Simulation summary

Compound	Space group	Method	Result	observed
Be1 Ni2 Si2	No. 164	r²SCAN	density 5.41 g/cm^3; energy relative to competing phases -22 meV per atom; E_coh per atom 4.96 eV per atom; DOS(EF) 0.21 per eV per atom	-
Cu1 N2 V3	No. 187	r²SCAN	density 6.57 g/cm^3; energy relative to competing phases 245 meV per atom; E_coh per atom 5.33 eV per atom; DOS(EF) 0.78 per eV per atom	-
Al2 O5 Ti1	No. 55	r²SCAN	density 3.29 g/cm^3; E_coh per atom 6.47 eV per atom	Al2 O5 Ti1 (Cmcm): density 3.7 g/cm³
Al2 Cr2 O12 W1	No. 2	r²SCAN	density 3.59 g/cm^3; energy relative to competing phases 3 meV per atom; E_coh per atom 5.64 eV per atom	-